crystal & symmetry & method & average distance from the Hg site to its 8 nearest neighbors [Å] \\
\hline
monoclinic CsHgAlP$_2$ & C2/m & r2SCAN & 3.071 \\